With PET-OMat-S (machine-learned potential), we obtain for CoFe₂O₄ (Fd-3m) ((001)-plane biaxial strain: -2%) a ΔE vs. the undeformed cell of 5.313 meV/atom and an average in-plane stress (σ_xx + σ_yy)/2 (tensile > 0) of -3.928 GPa.
Calculations on Sb₂S₃ (C2/m) ((001)-plane biaxial strain: +1.5%) with r²SCAN+D3(BJ) yield a ΔE vs. the undeformed cell of 2.370 meV/atom and an average in-plane stress (σ_xx + σ_yy)/2 (tensile > 0) of 0.959 GPa.
With PBE, we obtain for TiHf2O6 (C222) (+1.2% shear strain between [100] and [010]) a ΔE vs. the undeformed cell of 0.152 meV/atom and a shear stress of 0.178 GPa.
Calculations on Li₂AuAgSn₂ (P-6m2) ((0001)-plane biaxial strain: -1%) with PET-OMAD-S (machine-learned potential) yield a ΔE vs. the undeformed cell of 2.117 meV/atom and an average in-plane stress (σ_xx + σ_yy)/2 (tensile > 0) of -1.823 GPa.
With bond-order (force field), we obtain for Cd2TeSe (Cm) (-1.5% uniaxial strain along [010]) a ΔE vs. the undeformed cell of 0.853 meV/atom and a σ (uniaxial, tension positive) of -0.645 GPa.
Calculations on ordered Mg₀.₅Zn₀.₅SiN₂ (Pc) (ε = +2.4% along [010], all other strain components zero) with PET-OMat-S (machine-learned potential) yield a ΔE vs. the undeformed cell of 6.171 meV/atom and a σ (uniaxial, tension positive) of 7.664 GPa.
With PBE, we obtain for Cd₂Ta₂O₇ (Fd-3m) ((001)-plane biaxial strain: +3%) a ΔE vs. the undeformed cell of 18.04 meV/atom and an average in-plane stress (σ_xx + σ_yy)/2 (tensile > 0) of 7.681 GPa.
Calculations on MnFe2Ni9 (Cmmm) (-0.5% biaxial strain in the (001) plane) with PET-OMat-S (machine-learned potential) yield a ΔE vs. the undeformed cell of 0.413 meV/atom and an average in-plane stress (σ_xx + σ_yy)/2 (tensile > 0) of -1.204 GPa.
With PBE, we obtain for an atomically thin sheet of In₆Se₅S (under an in-plane biaxial strain of +2%) a ΔE vs. the undeformed cell of 5.359 meV/atom and an average in-plane stress (tensile positive) of 1.181 N/m.
With PBE, we obtain for ordered Zr₀.₅Ti₀.₅Pb (Pmma) (ε = +3% along [100], all other strain components zero) (remark: doubtful) a ΔE vs. the undeformed cell of 7.840 meV/atom and a σ (uniaxial, tension positive) of 3.471 GPa.
Calculations on YbC₆ (P6₃/mmc) ((0001)-plane biaxial strain: -1.5%) with PET-OMat-S (machine-learned potential) yield a ΔE vs. the undeformed cell of 11.67 meV/atom and an average in-plane stress (σ_xx + σ_yy)/2 (tensile > 0) of -12.98 GPa.
Calculations on ferroelectric LiNbO₃ (R3c) (-1.2% uniaxial deformation along [0001]) with PET-MAD-S 1.6+D3(BJ) (machine-learned potential) yield a ΔE vs. the undeformed cell of 0.912 meV/atom and a σ (uniaxial, tension positive) of -2.361 GPa.
With LDA, we obtain for ordered SnS₀.₅Se₁.₅ (P3m1) ((0001)-plane biaxial strain: -1%) a ΔE vs. the undeformed cell of 1.673 meV/atom and an average in-plane stress (σ_xx + σ_yy)/2 (tensile > 0) of -1.160 GPa.
With CHGNet 0.3.0 (machine-learned potential), we obtain for ordered Si₀.₂₅Ge₀.₇₅O₂ (C2) (+2% uniaxial deformation along [100]) a ΔE vs. the undeformed cell of 0.680 meV/atom and a σ (uniaxial, tension positive) of 0.743 GPa.
With MACE-MPA-0 (machine-learned potential), we obtain for BiIn₃O₆ (R3) ((11-20)-plane biaxial strain: +2.4%) a ΔE vs. the undeformed cell of 8.561 meV/atom and an average in-plane stress (σ_xx + σ_yy)/2 (tensile > 0) of 3.958 GPa.
With SevenNet-l3i5 (machine-learned potential), we obtain for YFe₂ (P6₃/mmc) ((0001)-plane biaxial strain: +0.75%) a ΔE vs. the undeformed cell of 0.756 meV/atom and an average in-plane stress (σ_xx + σ_yy)/2 (tensile > 0) of 0.988 GPa.